With HSE06@PBE, we obtain for a SrCa2F6(10-10) slab (P-3m1) (13.6 Å thick) a calculated E_gap of 7.71 eV.
Calculations on a neutral phosphorus-on-gallium antisite defect in ordered Ga0.4Al0.6P (Imm2) (30-atom simulation cell, with respect to the elemental phases) with PBE+D3(BJ) (remark: doubtful: it includes the strain energy of another functional's geometry) yield a formation energy E_f of 2.63 eV.
Calculations on a neutral hydrogen interstitial in ordered Sn0.75Si0.25O2 (Cmmm) (24-atom simulation cell, with respect to the elemental phases) with GGA-PBE yield a formation energy E_f of 0.79 eV.
With PBE+D3(BJ), we obtain for a sheet of VPBr (P63mc) (layer number N = 1) an electronic density of states near the Fermi level (within about 0.2 eV) of 0.838 states/eV per atom, a spin polarization near EF of -29.78 % and a largest atomic spin magnetic moment of 0.276 μ_B.
Calculations on germanium substituting for antimony in ordered InP0.5Sb0.5 (P3m1) (+0.5% biaxial strain in the (0001) plane, 1/9 doping) with RPBE yield an electronic density of states near the Fermi level (within about 0.4 eV) of 0.108 states/eV per atom.
Calculations on the (001) surface of MnMoO4 (P2/c) (4.7 Å film) with DFT-LDA (remark: not the ground state) yield an average nearest-neighbour interatomic distance of 1.837 Å, a height difference between the highest and lowest nuclei in the film of 3.985 Å and a shortest interatomic distance of 1.809 Å.
With r2SCAN meta-GGA, we obtain for a gamma-CuTi-type ZrAg(001) slab (13.1 Å thick) (remark: doubtful: it includes the strain energy of another functional's geometry) a surface energy γ of 2.47 J m⁻².
With PET-OMAD-S (machine-learned potential), we obtain for TiWAl3Sn (Fdd2) a Voigt–Reuss–Hill shear modulus of 47.19 GPa, an aggregate Young's modulus Y (VRH) of 120.6 GPa, a Γ-point frequency of the computational cell's topmost phonon branch of 395.9 cm⁻¹, a ν (Hill average) of 0.278, a longitudinal sound velocity vl (polycrystalline) of 4.979 km s⁻¹ and a transverse elastic wave velocity in the polycrystal of 2.760 km s⁻¹.